tetragonal intermetallic Pt3Ni2Cu (P4/mmm) was studied in PBEsol, where its net magnetic moment μ equals 0.36 μB/atom.
tetragonal intermetallic Ba3Eu3Ca2Mg4 (I4/mmm) was studied in HSE06 (remark: not the ground state), where its net magnetic moment μ equals 1.92 μB/atom.